DFT results

PBEsol on HSE06 geometries run on 4H-SiC, C-site vacancy adjacent to a C-site vacancy (V_C–V_C), 4H polytype, charge -1, spin 1/2, on the quasi-cubic site of C and the quasi-cubic site of C, about C1 symmetry, nucleus: C with 4 Si at 1.86 to 1.89 Å, 4.79 Å from the atom with the most spin finished: isotropic ¹³C hyperfine coupling constant = 19.0 MHz, dipolar ¹³C hyperfine coupling constant T (A∥ = a_iso + 2T) = 2.36 MHz, N↑ − N↓ in the atom's Voronoi cell = 0.029 electrons